Task: estimate the r²SCAN+rVV10 result for Ba₂SiS₄ [P2₁/m].
Answer: atomic volume 27 Å^3/atom

Task: estimate the r²SCAN result for HfNbO₄ [I4̄m2].
Answer: atomic volume 14 Å^3/atom

Q: What does r²SCAN give for AgF₃ [C2/c]?
A: The atomic volume is 14 Å^3/atom.

Task: estimate the r²SCAN+rVV10 result for AgCuAl₂O₄ [C2/c].
Answer: atomic volume 10 Å^3/atom

Task: estimate the r²SCAN result for Nb₆RhIn [Pm3̄].
Answer: atomic volume 18 Å^3/atom

Q: What does HSE give for MgTiO₂ [R3̄m]?
A: The atomic volume is 10 Å^3/atom.

Task: estimate the r²SCAN result for Tb₆ScMg₂₂ [R3m].
Answer: atomic volume 25 Å^3/atom

Q: What does HSE06+D3 give for Sn₃S₄ [P2₁/c]?
A: The atomic volume is 23 Å^3/atom.

Q: What does r²SCAN give for CsBaBi₂Nb₃O₁₂ [Cm]?
A: The atomic volume is 15 Å^3/atom.

Task: estimate the r²SCAN+rVV10 result for CoNb₄S₉ [Cm] (non-spin-polarized).
Answer: atomic volume 22 Å^3/atom

Task: estimate the r²SCAN+rVV10 result for YSc3Rh4Te4 [P-43m].
Answer: atomic volume 21 Å^3/atom

Q: What does r²SCAN give for K2CeY2Zr2O10 [I4/mmm]?
A: The atomic volume is 15 Å^3/atom.

Q: What does r²SCAN give for RaGe₄O₉ [Pna2₁]?
A: The atomic volume is 14 Å^3/atom.

Task: estimate the r²SCAN result for La₈Sc₃Al₄HfO₂₄ [P4/m].
Answer: atomic volume 12 Å^3/atom

Q: What does r²SCAN give for AlZr₂SiTe₂ [P4̄m2]?
A: The atomic volume is 23 Å^3/atom.

Q: What does rev-vdW-DF2 give for Pr₄O₃I₄ [Pmm2]?
A: The atomic volume is 28 Å^3/atom.